First-principles data

monoclinic InGaAl₂N₄ [Pm]
functional: PET-OMat-S (machine-learned potential)
highest zone-centre vibration of the computed cell: 748.1 cm⁻¹
energy of mixing from GaAlN2 and InAlN2 in the Pmn21 structure: 20.37 meV/atom

CdGeN2 [P3m1], (11-20) surface, 9.8 Å film
functional: GGA-PBEsol
mean distance to the nearest neighbour: 1.910 Å
distance between the film's outermost nuclei: 9.003 Å
shortest distance between two atoms: 1.745 Å

monoclinic HfZrS₄ [C2/m], sheet, 3 layers
functional: PBE0@PBE
electron affinity: 4.63 eV

IrCu2Al3 [C2/m], Zn substituting for Al (14-fold site), 1 in 12
functional: GGA-PBEsol
lattice constant a: 4.196 Å
lattice constant b: 12.57 Å
lattice constant c: 2.968 Å
mean distance from the doped site to its 14 nearest neighbours: 2.743 Å
change in volume per atom: -0.182 %